Computed values

- vacuum-separated HfO2 (100) slab containing 6 cation planes and constructed from the antipolar orthorhombic structure (space group Pbca), indexed with a = 10.0 Å, b = 5.2 Å, c = 5.0 Å, coverage of 2 HF per 26 Å² on each surface: r2SCAN+rVV10 (remark: not checked against measurements; sensitive to the arrangement of H; the k-mesh can miss a band edge) ionization energy averaged over both surfaces 8.13 eV, EA (average of both surfaces) 3.07 eV, calculated energy gap (counting any surface states) 5.1 eV
- a free-standing (001) film of 6 cation layers cut from polar orthorhombic (Pca21) Hf0.5Zr0.5O2, polar axis c, Hf and Zr in alternate planes, with 3 H2O taken up on each face per 26 Å² cell, faces named by its polarization as cut: HSE06 on r2SCAN+rVV10 geometries (remark: not checked against measurements; the film left that phase as it relaxed, and what it became depends on the search; some molecules are loosely bound and turn easily; sensitive to the arrangement of H; the k-mesh can miss a band edge) ionization potential of the positively poled surface 6.99 eV, IE of the P⁻ face 6.69 eV, electron affinity χ of the positively poled surface 1.18 eV, depth of the conduction band minimum below the vacuum level of the negative polar face 0.88 eV, calculated energy gap (counting any surface states) 5.8 eV
- t-ZrO2 (110) slab in vacuum (P42/nmc, 8 cation layers), indexed with a = 3.6 Å, b = 3.6 Å, c = 5.2 Å, coverage of 2 H2O per 26 Å² on each surface: one-shot HSE06 on r2SCAN+rVV10 orbitals and geometries (remark: not checked against measurements; sensitive to the arrangement of H; the k-mesh can miss a band edge) ionization energy averaged over both surfaces 6.75 eV, EA (average of both surfaces) 0.90 eV, calculated energy gap (counting any surface states) 5.8 eV